Within HISS, a (10$\bar{1}$0)-oriented surface of Au$_7$In$_6$Sb$_2$ in P$\bar{3}$m1, No. 164 (7.9 Å slab) is found to have a DOS within ~0.2 eV of E$_F$ of 0.251 states/eV per atom.
Within LDA, a (101)-oriented surface of Al$_2$BaSi$_2$ in I4/mmm, No. 139 (16.0 Å slab) is found to have a DOS within ~0.2 eV of E$_F$ of 0.285 states/eV per atom.
A (100) film of CoPt$_2$Rh$_6$ (thickness ≈ 11 Å, indices referred to the ordered cell, Ru substituted for the outermost Rh) was studied in HSE06, where its DOS within ~0.2 eV of E$_F$ equals 0.572 states/eV per atom, its spin polarisation of the electronic states near the Fermi level equals -5.18 % and its largest single-site spin moment (m$_{max}$) equals 2.483 μ_B.
Within r2SCAN, the (100) surface of CoSn2 in I4/mcm (6.3 Å film) is found to have a DOS within ~0.2 eV of E$_F$ of 0.711 states/eV per atom.
A (100)-oriented surface of CoCuPt in I4mm, No. 107 (6.7 Å slab) was studied in HSE06, where its DOS within ~0.2 eV of E$_F$ equals 0.268 states/eV per atom, its spin polarisation of the electronic states near the Fermi level equals 4.81 % and its largest single-site spin moment (m$_{max}$) equals 2.350 μ_B.
Within vdW-DF3-opt1, a (11$\bar{2}$0)-oriented surface of CrSi2-type Ge$_2$Ta (6.6 Å slab) is found to have a DOS within ~0.2 eV of E$_F$ of 0.502 states/eV per atom.
A (100)-oriented surface of AlNi$_2$Ti$_2$ in P4/mbm, No. 127 (13.4 Å slab) was studied in MS-B86bl, where its DOS within ~0.2 eV of E$_F$ equals 0.829 states/eV per atom.
Within PBEsol, a (001)-oriented surface of IrTiZn$_2$ in P2$_1$/m, No. 11 (10.0 Å slab) is found to have a DOS within ~0.2 eV of E$_F$ of 0.476 states/eV per atom.
Within optPBE-vdW, a (10$\bar{1}$0)-oriented surface of CoIrLa$_6$ in R$\bar{3}$, No. 148 (5.9 Å slab) is found to have a DOS within ~0.2 eV of E$_F$ of 1.157 states/eV per atom.
Ga$_4$PtRu$_3$ in R$\bar{3}$m, No. 166 was studied in r2SCAN, where its DOS within ~0.2 eV of E$_F$ equals 0.273 states/eV per atom.
Within r2SCAN, the (110) surface of Sc3PdO in Cmcm (6.4 Å film) is found to have a DOS within ~0.2 eV of E$_F$ of 0.768 states/eV per atom.
Within r2SCAN, a (10$\bar{1}$0)-oriented surface of Co$_3$GeY$_2$ in P6$_3$/mmc, No. 194 (13.4 Å slab) is found to have a DOS within ~0.2 eV of E$_F$ of 0.621 states/eV per atom, a spin polarisation of the electronic states near the Fermi level of -24.75 % and a largest single-site spin moment (m$_{max}$) of 1.823 μ_B.
Within HLE17, Zr3Ir2RhAl3 in P-62m is found to have a DOS within ~0.2 eV of E$_F$ of 0.632 states/eV per atom.
Within r2SCAN, a (010)-oriented surface of Ge$_4$Ru$_2$Y$_3$ in C2/m, No. 12 (4.3 Å slab) is found to have a DOS within ~0.2 eV of E$_F$ of 0.856 states/eV per atom.
Within r2SCAN+rVV10, CoRh$_2$ in P$\bar{3}$m1, No. 164 is found to have a DOS within ~0.2 eV of E$_F$ of 1.139 states/eV per atom, a spin polarisation of the electronic states near the Fermi level of -22.01 % and a largest single-site spin moment (m$_{max}$) of 2.085 μ_B.
A (100)-oriented surface of AsPdRh in P4/nmm, No. 129 (9.6 Å slab) was studied in HSE06, where its DOS within ~0.2 eV of E$_F$ equals 0.312 states/eV per atom.
Within r2SCAN, a (10$\bar{1}$1)-oriented surface of Fe$_6$Ge$_6$Sc in P6/mmm, No. 191 (3.8 Å slab) (remark: not the ground state) is found to have a DOS within ~0.2 eV of E$_F$ of 0.631 states/eV per atom, a spin polarisation of the electronic states near the Fermi level of 14.57 % and a largest single-site spin moment (m$_{max}$) of 3.023 μ_B.
Within PBEsol, the (010) surface of CaAg3Ga3 in P21/m (4.4 Å film) is found to have a DOS within ~0.2 eV of E$_F$ of 0.515 states/eV per atom.
Within PBEsol, HfNiRhZn in I$\bar{4}$m2, No. 119 is found to have a DOS within ~0.2 eV of E$_F$ of 0.345 states/eV per atom, an average v$_F$ of 5.759 10⁵ m/s, a modulus of rigidity (Hill average) of 63.12 GPa, a VRH-averaged elastic modulus E of 170.1 GPa, an elastic stiffness constant C$_{11}$ of 225.0 GPa and an elastic stiffness constant C$_{12}$ of 156.2 GPa.
A (11$\bar{2}$0)-oriented surface of CCr$_2$N$_3$Ti$_2$ in R$\bar{3}$m, No. 166 (7.4 Å slab) was studied in HSE06, where its DOS within ~0.2 eV of E$_F$ equals 0.149 states/eV per atom, its spin polarisation of the electronic states near the Fermi level equals -35.31 % and its largest single-site spin moment (m$_{max}$) equals 2.339 μ_B.
A (010)-oriented surface of double perovskite La$_2$MgO$_6$Rh (11.2 Å slab) was studied in PBEsol, where its DOS within ~0.2 eV of E$_F$ equals 0.500 states/eV per atom, its spin polarisation of the electronic states near the Fermi level equals -67.03 % and its largest single-site spin moment (m$_{max}$) equals 0.528 μ_B.
Within r2SCAN, N$_5$Nb$_3$Ti$_2$ in C2/m, No. 12 is found to have a DOS within ~0.2 eV of E$_F$ of 0.419 states/eV per atom.
The (111) surface of PuGe3 in Pm-3m (9.7 Å film) was studied in PBEsol+D3(BJ) (remark: not the ground state; doubtful), where its DOS within ~0.2 eV of E$_F$ equals 1.909 states/eV per atom.
Within HSE06, a (11$\bar{2}$0)-oriented surface of La$_2$PTe in R3m, No. 160 (17.0 Å slab) is found to have a DOS within ~0.2 eV of E$_F$ of 0.456 states/eV per atom.
A (100)-oriented surface of AgMgZn$_2$ in I$\bar{4}$m2, No. 119 (4.1 Å slab) was studied in HSE06 (remark: doubtful), where its DOS within ~0.2 eV of E$_F$ equals 0.272 states/eV per atom.
A sheet of Ga$_2$S$_2$Te in R$\bar{3}$m, No. 166 (1L) was studied in LDA (VWN), where its DOS within ~0.2 eV of E$_F$ equals 0.253 states/eV per atom.
Within r2SCAN, a (110)-oriented surface of Ge$_2$Ir in Fm$\bar{3}$m, No. 225 (16.7 Å slab) is found to have a DOS within ~0.2 eV of E$_F$ of 0.398 states/eV per atom.
A (001) film of NiCuTe (about 12 Å thick (on the ordered crystal's own axes), with Ag for the outermost Cu) was studied in r2SCAN, where its DOS within ~0.2 eV of E$_F$ equals 0.656 states/eV per atom.
Within BEEF-vdW, a (100)-oriented surface of Mo$_2$Si$_6$Ta in C2/m, No. 12 (11.8 Å slab) is found to have a DOS within ~0.2 eV of E$_F$ of 0.346 states/eV per atom.
The (001) surface of Mg2PdAu8 in C2/m (18.6 Å film) was studied in SOGGA, where its DOS within ~0.2 eV of E$_F$ equals 0.320 states/eV per atom.
The (110) surface of HfAu5Zn4 in P4/mmm (4.4 Å film) was studied in PBEsol, where its DOS within ~0.2 eV of E$_F$ equals 0.577 states/eV per atom.
Within HSE06, the (11-20) surface of NbRuGe in P-6m2 (6.4 Å film) is found to have a DOS within ~0.2 eV of E$_F$ of 0.688 states/eV per atom.